Simulation summary

Compound  Case  Theory  Remark  Result
Ta(NMe2)5 adsorbed on bare α-Al2O3(0001)  molecular adsorbate, areal density 0.73 nm⁻²  ωB97M-V//r2SCAN+rVV10  not checked against measurements; partly dissociated, with a bond stretched by over 18%; at best metastable, as a reacted form is lower in r2SCAN+rVV10  adsorption energy (negative if bound) -2.86 eV
H2 adsorbed on Ir(111) precovered with 7.8 F per nm²  1.03 nm² cell  RPBE//rev-vdW-DF2  the same calculation in rev-vdW-DF2 missed its lab check on clean surfaces; an adsorbed state may be short-lived  adsorption energy (negative if bound) -0.46 eV
GaMe3 adsorbed on fluorinated monoclinic HfO2(-111), with 18.3 F per nm²  molecular adsorbate, areal density 0.76 nm⁻²  RPBE-D3//r2SCAN+rVV10  not checked against measurements; the surface is metastable, as it has a lower form  adsorption energy (negative if bound) -0.44 eV
Mo(CO)6 on Si(110) whose top Si atoms each carry one H  molecular adsorbate, areal density 0.80 nm⁻²  rev-vdW-DF2//r2SCAN+rVV10  not checked against measurements  adsorption energy (negative if bound) -0.30 eV
atomic Cl adsorbed on amorphous SiO2 with 2.1 OSiMe3 and 2.1 OH per nm²  surface coverage 0.69 /nm²  r2SCAN+rVV10  not checked against measurements; distant slab atoms move, so it may depend on the cell's size; one small patch, and a learned potential made the glass; the surface is metastable, as it has a lower form; at best metastable, as a reacted form is lower in r2SCAN+rVV10  adsorption energy (negative if bound) -0.58 eV; adsorption energy (against half a free Cl2 molecule) 0.73 eV
hydroxylated monoclinic ZrO2(-111) (4.5 bridging OH per nm²) with adsorbed Cr(CO)6  molecular adsorbate, areal density 0.75 nm⁻²  HSE06-D3//r2SCAN+rVV10  not checked against measurements  adsorption energy (negative if bound) -0.82 eV
ZnEt2 adsorbed on chlorinated rutile TiO2(110), with 2.6 terminal Cl and 2.6 bridging Cl per nm²  molecular adsorbate, areal density 0.87 nm⁻²  r2SCAN+rVV10  not checked against measurements; depends on the slab's thickness; at best metastable, as a reacted form is lower in r2SCAN+rVV10  adsorption energy (negative if bound) -1.07 eV
Co(CO)3(NO) adsorption complex on clean Ru(0001)  molecular adsorbate, areal density 0.99 nm⁻²  vdW-DF2  the same calculation in r2SCAN+rVV10 missed its lab check; partly dissociated, with a bond stretched by over 18%  adsorption energy (negative if bound) -1.88 eV
CH3CCC(CH3)O adsorbed on the Mo (110) facet  -  r2SCAN+rVV10//rev-vdW-DF2  the same calculation in rev-vdW-DF2 missed its lab check  adsorption energy (negative if bound) -5.38 eV; formation energy (against CH4(g), H2O(g) and H2(g)) 2.92 eV
SiH2(NHtBu)2 adsorbed on hydroxylated hexagonal La2O3(0001), with 10.0 OH per nm²  molecular adsorbate, areal density 0.83 nm⁻²  ωB97M-V//r2SCAN+rVV10  not checked against measurements; one of several forms of this termination; the surface is metastable, as it has a lower form; a bond of the surface opens  adsorption energy (negative if bound) -1.24 eV